Mo3Si [Pm-3n], randomly placed Mo atoms on Si sites, 6.2 per 100 lattice sites, or 25% of the Si sites | GGA-PBEsol | shortest Si–Si distance: 4.19 Å | shortest Si–Mo distance: 2.68 Å | shortest Mo–Mo distance: 2.40 Å